Simulation summary

Ag₈Pb (space group I4/mmm), lattice parameters set to Ag₈Ga values by r2SCAN -> mean distance to the nearest neighbour 2.814 Å, mean distance from the Pb site to its 12 nearest neighbours 2.940 Å
NbS₂ (niobium disulfide), two-dimensional crystal, -1% in-plane uniaxial strain perpendicular to the shortest lattice vector by r2SCAN -> mean distance to the nearest neighbour 2.472 Å, height between the outermost atoms 3.047 Å, shortest distance from S to its first shell of neighbours 2.472 Å, longest distance from S to its first shell of neighbours 2.478 Å, transverse strain in the plane 0.282 %
Ru₄Rh₃ (space group I4/mmm), lattice parameters set to Ru₄Pt₃ values by r2SCAN -> mean distance to the nearest neighbour 2.692 Å, mean distance from the Rh site to its 12 nearest neighbours 2.742 Å
MgO (magnesium oxide) (space group P3m1), lattice parameters set to ZnO values by r2SCAN -> mean distance to the nearest neighbour 1.974 Å, mean distance from the Mg site to its 4 nearest neighbours 1.976 Å